Calculated properties

With DFT (r2SCAN), we obtain for MgCuSn (#216) (remark: not checked against measurements) a ρ₀ × λ, isotropic constant electron mean free path of 10.7 ×10⁻¹⁶ Ω m². Calculations on CH<sub>3</sub>Cl bound to the Si-terminated (210) face of TiSi (unit cell with b < c < a) with detailed balance with unit sticking on optB88-vdW//rev-vdW-DF2 (remark: the same calculation in rev-vdW-DF2 missed its lab check on binding energies) yield a log10 of the desorption rate constant in s⁻¹ at 200 °C of 7.8, a log10 of the desorption rate constant in s⁻¹ at 300 °C of 9.0 and a log10 of the desorption rate constant in s⁻¹ at 400 °C of 9.9. Calculations on a Ru substitutional in Ge (charge q = 0, n<sub>def</sub> = 1×10²⁰ cm⁻³) with HSE06 (partly with r2SCAN force constants) + T-matrix and Boltzmann transport (remark: the same calculation in r2SCAN missed its lab check; from a small supercell, whose images affect the defect strongly) yield a LTC at 300 K with the defect modelled solely by its mass difference ΔM of 62.8 W m-1 K-1 and a phonon thermal conductivity at 300 K with defect-induced force-constant changes but no mass difference of 54.0 W m-1 K-1. With rev-vdW-DF2//r2SCAN+rVV10, we obtain for the reaction Mo(MeCp)(CO)2(NO) → Mo(MeCp)(CO)(NO)* + CO* (Mo(MeCp)(CO)2(NO) = dicarbonyl(methylcyclopentadienyl)(nitrosyl)molybdenum) at a full inhibitor layer of (dimethylamino)trimethylsilane (bound by SiMe3(NMe2) → SiC5H14N* + ½ H2; 2.0 per nm²) on clean W(110) surface (simulation cell cross-section 1.48 nm²) (remark: not checked against measurements; from a constrained structure, not a true saddle; the inhibitors move aside, over an unknown barrier; the top may be a constrained point on the way into the layer) a transition-state energy referenced to the reactants at infinite separation of 0.19 eV and an inhibitor-induced shift in transition-state energy (inhibited minus uninhibited surface, each at its best site) of 5.98 eV. Calculations on Mo(NH)F<sub>3</sub>* decomposition to Mo(NH)F<sub>2</sub>* + F* over Mo/N-terminated β-Mo<sub>2</sub>N(001) with harmonic transition-state theory on RPBE//rev-vdW-DF2 yield a log10 of the forward rate constant in s⁻¹ at 200 °C of 4.7, a log10 of the forward rate constant in s⁻¹ at 300 °C of 6.3, a log10 of the forward rate constant in s⁻¹ at 400 °C of 7.4 and a lg(k<sub>rev</sub>/s⁻¹) at 300 °C, site-normalised, unit coverages of 6.9. With r2SCAN+rVV10, we obtain for the reaction SiCl2(g) + Cl* → SiCl3* (insertion in a surface bond) at a surface Si atom on Cl-covered Si(001)-2×1, strained by −3.0% in its plane (periodic surface cell, 2.22 nm²) a zero-point vibrational energy (ZPVE) correction to the barrier height, measured from the adsorbed state of 0.01 eV, a difference in zero-point energy between the transition state and the separated reactants of 0.02 eV, a change in the pre-reaction adsorption energy on including ZPE of 0.01 eV and a zero-point vibrational energy (ZPVE) correction to the reaction energy of the product relative to the separated reactants of 0.07 eV. With r2SCAN+rVV10, we obtain for the reaction [C2H3O2]* + Mo(C6H6)2 → [C2H3O2]Mo(C6H6)* + C6H6 at a full inhibitor layer of acetic acid (bound by AcOH → C2H3O2* + ½ H2; 5.6 per nm²), less one molecule per cell, on bare TiN(100) (1.78 nm² cell) (remark: not checked against measurements; from a constrained structure, not a true saddle) an activation barrier from the adsorbed state of 3.68 eV. Calculations on a complex of Sn substituting for Hf and H in an interstitial position in monoclinic HfO<sub>2</sub> (#14) (charge +1, C1 symmetry, local vibrational mode: the highest of 2, mainly a stretch of O-H) with DFT (r2SCAN) yield a harmonic vibrational wavenumber of 3517 cm^-1, a harmonic vibrational frequency of the deuterated defect (H → D) of 2558 cm^-1 and a harmonic wavenumber after ¹⁶O → ¹⁸O isotopic substitution of one oxygen atom 0.98 Å from the defect's hydrogen of 3506 cm^-1. With DFT (r2SCAN), we obtain for interstitial F in non-crystalline InGaZnO<sub>4</sub> (site where it relaxes to a fluoride ion in the -1 charge state, d(F–Ga) = 1.93 Å, d(F–Zn) = 2.01, 2.29 Å, E<sub>F</sub> = E<sub>C</sub>, μ_F = ½E(F<sub>2</sub>)) (remark: a learned potential made the glass; not checked against measurements; one site in one model) a formation energy of the defect in the -1 charge state of -3.49 eV. With hybrid DFT (HSE06), we obtain for C on B's site next to interstitial H in BN (F-43m) (in its lowest form at each charge) (remark: not checked against measurements) a minimum principal component of the elastic dipole tensor for q = 0 (positive = expansive) of -0.9 eV, an intermediate principal elastic dipole component, charge 0 (sign convention: positive = expansive) of -0.9 eV and a largest eigenvalue of the defect force-dipole tensor at charge 0 (positive when the defect expands the lattice) of 37.8 eV. With transition-state theory on optB88-vdW//r2SCAN+rVV10, we obtain for the reaction Hf(MeCp)2Me(OMe) → Hf(MeCp)2(OMe)* + Me* (Hf(MeCp)2Me(OMe) = methoxo(methyl)bis(methylcyclopentadienyl)hafnium) at a full inhibitor layer of butanethiol (bound by BuSH → C4H9S* + ½ H2; 5.7 per nm²), less one molecule per cell, on clean Ru(0001) surface (surface cell area 1.57 nm², p = 10 Pa) (remark: not checked against measurements; from a constrained structure, not a true saddle; with estimated vibrations) a log k (base 10, k in s⁻¹) for the surface reaction from the adsorbed state at 250 °C of -13.6. With binary-encounter-Bethe (BEB) theory on Hartree-Fock orbitals with an ωB97M-V threshold, we obtain for gaseous SnMe(NH2) (name: amido(methyl)tin) (remark: not checked against measurements) a total EI cross section (70 eV) of 10.0 Å², a total EI cross section (100 eV) of 9.43 Å², a total EI cross section (200 eV) of 7.16 Å², a total EI cross section (500 eV) of 4.06 Å² and a total EI cross section (1000 eV) of 2.43 Å². With r2SCAN + SOC + Boltzmann transport with a constant mean free path, we obtain for MgZn2-type ScRe<sub>2</sub> (r2SCAN-relaxed structure) (remark: the same calculation in r2SCAN missed its lab check; the mean Hall coefficient's sign depends on the scattering that is assumed) an apparent carrier concentration from the magnitude of the mean Hall coefficient at 295 K of 9.72 ×10²² cm⁻³ and a ratio of Hall mobility to mean free path (in nm) at 295 K of 0.453 cm²/Vs. Calculations on an F atom (bonded to Si of the surface) of reacted F2 (split into F (on Si) and FHO (with OH from the slab, with no bond to the surface)) on α-cristobalite SiO<sub>2</sub>(101) slab with single (Q3) silanols at a coverage of 4.9 nm⁻² (θ = 0.61 nm⁻²) with PBEsol ΔSCF on r2SCAN+rVV10 geometries (remark: not checked against measurements; other products may be lower) yield a F 1s core-level shift (CLS) from F bonded to F in the free F<sub>2</sub> molecule of -4.48 eV. With ωB97M-V//ωB97X-D3(BJ), we obtain for the gas-phase silylation WCl5 + Si2H6 → W(SiH3)Cl4 + SiH3Cl (remark: not checked against measurements; strong spin-orbit coupling is left out) a ΔH‡(298 K) relative to separated reactants on the doublet surface of 113.1 kJ/mol. Calculations on interstitial H in a stack of amorphous HfO2 and amorphous SiO2 between TiN(001) electrodes with 1.7 more O per nm² (10.4 Å from the electrode's outer plane at interface 2 (with the amorphous SiO2) and 0.5 Å from the boundary between the oxides, in the amorphous SiO2, 8.6×10¹³ per cm²) with LAK (remark: one site in one model; includes a wider rearrangement of the stack; only one void was searched; not checked against measurements) yield a defect formation energy at the electrode Fermi level, referenced to H<sub>2</sub> molecules of 0.27 eV. Calculations on one H2 molecule in amorphous SiOCN with 11% H (modelled as Si40O40N18C10H14) (at one cell's bottleneck, in a ring of 8 Si, 1 C, 2 N and 5 O atoms, centred 2.15 Å from the nearest atom of the undisturbed glass, closest contact H to H 2.09 Å) with r2SCAN+rVV10 (remark: the glass is a bond-switching model; the top is approximate, as no saddle converged) yield a diffusion jump length λ of 4.7 Å, a maximum net displacement of a glass atom in the jump over the barrier of 0.0 Å, a diffusion barrier of that individual hop from its less stable site, with coarser settings of 0.16 eV and a diffusion barrier of that individual hop from its more stable site, with coarser settings of 0.19 eV. Calculations on interstitially incorporated Mn in amorphous SiO<sub>2</sub> (lowest-energy site per supercell, averaged over supercells) with r2SCAN+rVV10 on r2SCAN geometries (remark: not checked against measurements; a learned potential made the glass; inside a band) yield a trap level E<sub>t</sub> − E<sub>v</sub> (+2/+3) of -1.33 eV. With r2SCAN with a full core hole, we obtain for an O atom (neighbours Zn at 1.98 Å (which has 4 O), Zn at 2.04 Å (4 O), Zn at 2.15 Å (5 O), In at 2.29 Å (5 O), Zn at 2.29 Å (5 O)) in amorphous In-Zn-O with In:Zn = 1:3 (melt-quench model no. 2, without defects, 1 eV smearing, energy calibration from the experimental ZnO peak position) (remark: not checked against measurements; a learned potential made the glass) a X-ray absorption cross-section σ at O K-edge peak 1 of 3 of 1.11 Mb, an oxygen K-edge photoabsorption cross section at peak 2 of 3 of 0.91 Mb and an O K-edge absorption cross section at the 3rd of 3 peaks of 0.38 Mb. Calculations on a Mo substitutional in cubic diamond (C) (charge state 0, 2 unpaired spins, defect concentration 1e20 cm⁻³) with PBEsol (partly with r2SCAN force constants) + T-matrix and Boltzmann transport (remark: the same calculation in r2SCAN missed its lab check; leaves out scattering by the defect's spin or reorientation; from a small supercell, whose images affect the defect strongly) yield an average phonon-defect scattering rate at 4 THz due to force-constant changes only of 0.80 ns⁻¹, an average phonon-defect scattering rate at 6 THz due to force-constant changes only of 4.9 ns⁻¹, an average phonon-defect scattering rate at 8 THz due to force-constant changes only of 25 ns⁻¹, an average phonon-defect scattering rate at 12 THz due to force-constant changes only of 280 ns⁻¹, an average phonon-defect scattering rate at 16 THz due to force-constant changes only of 180 ns⁻¹ and an average phonon-defect scattering rate at 24 THz due to force-constant changes only of 110 ns⁻¹. Calculations on the ionizing electron collision that splits a free LiBr molecule to give Br + Li⁺ + 2e with PBE0-D3(BJ)//ωB97X-D3(BJ) (remark: not checked against measurements) yield a minimum energy thermochemically required for the reaction at 0 K of 9.63 eV. With HSE06 + Boltzmann transport with a constant mean free path, we obtain for TiPdGe (#189) (r2SCAN-relaxed structure) (remark: not checked against measurements) a transverse orbital magnetoresistance Δρ/ρ at Bλ = 100 T nm (averaged over three axes) of 2.2 %, a transverse orbital magnetoresistance Δρ/ρ at Bλ = 1000 T nm (averaged over three axes) of 85 %, a longitudinal orbital MR (three-axis average, field × mean free path = 100 T nm) of 0.77 % and a longitudinal orbital MR (three-axis average, field × mean free path = 1000 T nm) of 10 %. Calculations on an isolated slab with 5 metal-atom layers built from bulk P21/c Hf<sub>0.5</sub>Zr<sub>0.5</sub>O<sub>2</sub> in the (111) orientation (Hf and Zr ordered on alternate planes, 4 peroxide-forming O added to each side of the 49 Å² slab cell) with one-shot HSE06 on r2SCAN+rVV10 orbitals and geometries (remark: this method missed its lab check; the k-mesh can miss a band edge) yield an ionization energy from the bulk VBM at the surface with the higher vacuum level of 9.13 eV and a bulk-based ionization potential (IP) of the surface with lower E<sub>vac</sub> of 8.98 eV. With hybrid DFT (HSE06), we obtain for O on N's site next to a vacancy of Al in wurtzite AlN (P63mc) (charge -1, spin 1/2, about C1 symmetry, nucleus: O with 3 Al at 1.81 to 1.82 Å, part of the defect, 3.56 Å from the atom with the most spin) an isotropic hyperfine parameter a for ¹⁷O of 0.69 MHz, a ¹⁷O dipolar hyperfine coupling T (A∥ = a<sub>iso</sub> + 2T) of -0.31 MHz, a nuclear quadrupole coupling constant of ¹⁷O of 3.52 MHz, an asymmetry parameter of the electric-field-gradient (EFG) tensor of 0.03 and a Voronoi atomic spin population ρ of 0.001 electrons. Calculations on an O atom (bonded to 2 In and 1 Ga; 2.85 Å from the defect) at an O vacancy holding two H (charge +2; as one H on metal and a hydroxyl; the missing O was bonded to 2 In and 1 Zn; nearest metals In at 2.0 Å, In at 2.1 Å, Zn at 2.3 Å, In at 3.2 Å and Zn at 3.3 Å) in amorphous In-Ga-Zn oxide (In:Ga:Zn = 5:1:3) with DFT (r2SCAN) (remark: not checked against measurements; a learned potential made the glass; without the cell's charged background, about 0.2 eV higher per unit of positive charge; with the core hole its sign may differ) yield an O 1s binding energy shift without final-state effects, relative to the O average in the defect-free film of 0.37 eV and a ΔE<sub>B</sub>(O 1s, initial state) with respect to the same site in the defect-free cell of 0.13 eV. With ωB97M(2)//PBE0-D3(BJ), we obtain for the gas-phase reaction InEt → InH + C2H4 (remark: not checked against measurements) a single-step enthalpy barrier at 298 K of 105.3 kJ/mol. Calculations on the polar o-phase of Hf<sub>0.5</sub>Zr<sub>0.5</sub>O<sub>2</sub> (Pca2_1) with Ge substituting 6.25% of the cations and 1.56% of the O sites left vacant without charge compensation (stress-free, one Hf<sub>15</sub>Zr<sub>15</sub>Ge<sub>2</sub>O<sub>63</sub> SQS, monodomain, 1 = long axis, 3 = polarization direction with fluorite as the nonpolar reference) with hybrid DFT (HSE06) (remark: not checked against measurements) yield a piezoelectric coefficient e<sub>33</sub> of -1.43 C m⁻², a piezoelectric coefficient e<sub>31</sub> of -1.96 C m⁻², a piezoelectric coefficient e<sub>32</sub> of -1.51 C m⁻², a piezoelectric coefficient e<sub>15</sub> of -0.49 C m⁻² and a piezoelectric coefficient e<sub>24</sub> of 0.66 C m⁻². With DFT (r2SCAN), we obtain for O diffusion along the Σ3 (110) twist grain boundary in bcc Mo (remark: this method missed its lab check; the saddle lies below the minimum in this method, so it's no true barrier) a minimum activation energy over directions, referenced to bulk diffusion of 0.99 eV and a ΔQ + E<sub>seg</sub> for the direction of lowest activation energy, with ΔQ = Q<sub>gb</sub> − Q<sub>bulk</sub> of -0.53 eV. Calculations on gaseous VMe4 (name: tetramethylvanadium) with ωB97M-V//ωB97X-D3(BJ) (remark: not checked against measurements) yield a vertical ionisation energy (VIE) of 7.43 eV, an ionization energy (adiabatic) of 7.19 eV, a VEA of 1.20 eV, an AEA of 1.68 eV and an anion VDE of 2.03 eV. With ωB97M-V//r2SCAN+rVV10, we obtain for the reaction N-H* + Hf(NMe2)4 → N-Hf(NMe2)3* + HNMe2 (Hf(NMe2)4 = tetrakis(dimethylamido)hafnium) at a full inhibitor layer of 2,2,6,6-tetramethyl-3,5-heptanedione (enol) (bound by Hthd + NH2* → C11H19O2* + NH3; 1.7 per nm²) on amorphous Si<sub>3</sub>N<sub>4</sub>, surface groups: 4.3 NH<sub>2</sub>/nm² + 4.3 NH/nm² (simulation cell cross-section 1.16 nm²) (remark: not checked against measurements; from a constrained structure, not a true saddle; its edge-sharing tetrahedra may be unusually reactive; one patch of a glass that a learned potential made; the slab has a lower form) a transition-state energy referenced to the reactants at infinite separation of 5.19 eV, an activation barrier from the adsorbed state of 5.98 eV and an inhibitor-induced shift in transition-state energy (inhibited minus uninhibited surface, each at its best site) of 6.17 eV. Calculations on Mo substituting for Si in 4H-SiC (k configuration on the Si sublattice, M(q = +1) = 1 μ_B, M(q = 0) = 2 μ_B) with DFT (r2SCAN) (remark: from an extrapolated curve; such barriers missed their lab check, and real ones can be far lower) yield a classical hole capture barrier at charge 0 from the configuration coordinate diagram of 0.27 eV. Calculations on the gas-phase reaction TeH(tBu) → TeH2 + Me2C=CH2 with transition-state theory on r2SCAN-D4//PBE0-D3(BJ) (remark: not checked against measurements) yield a base-10 logarithm of the high-pressure limiting rate constant (in s⁻¹) at 200 °C of -2.7, a base-10 logarithm of the high-pressure limiting rate constant (in s⁻¹) at 300 °C of 0.3 and a base-10 logarithm of the high-pressure limiting rate constant (in s⁻¹) at 400 °C of 2.4.